Calculated properties

* Pb₄Cd₂O₄BrCl₃ [P1], (010)-plane biaxial strain: +1.5%: DSH calculated smallest valence-to-conduction band gap at the same k-point 4.208 eV
* CoCu₃In₄ [P4/mmm]: r²SCAN crystallographic density Dx 8.968 g/cm³, average nearest-neighbor distance ⟨dNN⟩ 2.771 Å, a-axis lattice constant 3.298 Å, length of lattice vector c 12.07 Å, avg. NN distance at the In site (14 neighbors) 2.960 Å
* L12 Fe3Pt [Pm-3m], spins up-up-down: PBEsol+SOC net magnetic moment μ 0.87 μ_B/atom; vs lab value: Fe3Pt (Cu3Au type, Pm-3m): saturation moment per atom 2.24 μB (0 K, ordered state)
* Fe₃Co₃Pd₄ [P3m1]: EAM (force field) GH 51.06 GPa, Hill Young's modulus EH 138.6 GPa, elastic stiffness c11 245.2 GPa, elastic stiffness c12 151.5 GPa, elastic stiffness c13 104.3 GPa, elastic stiffness c33 249.2 GPa
* Ti₃STe₅ [P3m1]: HSE06+D3(BJ) density of states within about 0.2 eV of the Fermi energy 0.215 states/eV per atom
* MoWZr₂S₈ [P3m1]: MS2 density of states within about 0.4 eV of the Fermi energy 0.227 states/eV per atom
* Co3Cu7 [Cm]: HSE06 density of states within about 0.2 eV of the Fermi energy 0.280 states/eV per atom, spin polarisation near the Fermi level -14.65 %, highest spin moment of any atom 2.111 Bohr magnetons
* Li₁₄Mn₂O₉ [P-3], (0001)-plane biaxial strain: +2%: HSE06 calculated energy band gap 3.81 eV
* TiCo₄Pt [F-43m], (111)-plane biaxial strain: -0.5%: PBEsol net magnetic moment μ 0.90 μ_B/atom
* Au₂In₂SnSb [R3m]: r²SCAN density of states within about 0.2 eV of the Fermi energy 0.306 states/eV per atom
* K₂MgGeS₄ [I-42m]: HSE06 (remark: doubtful) harmonic average of the effective mass of holes over crystal directions 1.011 m0
* C8H8Cl4 [P21/c]: PBEsol+D3 harmonic average of the effective mass of holes over crystal directions 1.992 m0
* Ca2Li2STeF2 [P4mm]: r2SCAN+rVV10 volume 17.5 Å^3/atom
* Ba₃Ge₂Si₂ [Immm], (001)-plane biaxial strain: +0.75%: r²SCAN volume 29.7 Å^3/atom
* Li2CoCrO4 [C2/m], +0.5% uniaxial strain along [001]: PBEsol volume 8.2 Å^3/atom
* TiZrCN [R3m], -2.4% strain applied along the [1-100] axis: PBEsol calculated energy band gap 0.00 eV